DFT results

[transition-state theory on HSE06-D3(BJ)//r2SCAN+rVV10] SiO2(101) surface in the α-cristobalite phase with a silanol number of 4.9 OH/nm² (single silanols), etch step (*NH)(*O)2SiF + HCl(g) → (*NH)(*O)SiClF + *OH (HCl breaking the Si-O back bond; NH in place of one of the site's O neighbours), 1.63 nm² cell (remark: r2SCAN+rVV10 missed its lab check on barriers): log10 of the rate of crossing the barrier in s⁻¹ (from the gas at 1 Torr, per free site, 25 °C) = -19.4, log10 of the rate of crossing the barrier in s⁻¹ (from the gas at 1 Torr, per free site, 250 °C) = -10.1, log10 of the rate of crossing the barrier in s⁻¹ (from the gas at 1 Torr, per free site, 600 °C) = -5.0, log10 of the rate constant of crossing the barrier in s⁻¹ (from the adsorbed state, 25 °C) = -14.9, log10 of the rate constant of crossing the barrier in s⁻¹ (from the adsorbed state, 250 °C) = -3.3, log10 of the rate constant of crossing the barrier in s⁻¹ (from the adsorbed state, 600 °C) = 2.8
[transition-state theory on RPBE//r2SCAN+rVV10] slab of Ge(111) whose top-layer atoms are each capped with one H, etch step (*Ge)SiHCl2 + HF(g) → *GeH + SiHCl2F(g) (HF breaking the last Si-Ge back bond), 1.25 nm² cell (remark: r2SCAN+rVV10 missed its lab check on barriers): log10 of the rate of crossing the barrier in s⁻¹ (from the gas at 1 Torr, per free site, 25 °C) = -21.7, log10 of the rate of crossing the barrier in s⁻¹ (from the gas at 1 Torr, per free site, 250 °C) = -11.2, log10 of the rate of crossing the barrier in s⁻¹ (from the gas at 1 Torr, per free site, 600 °C) = -5.5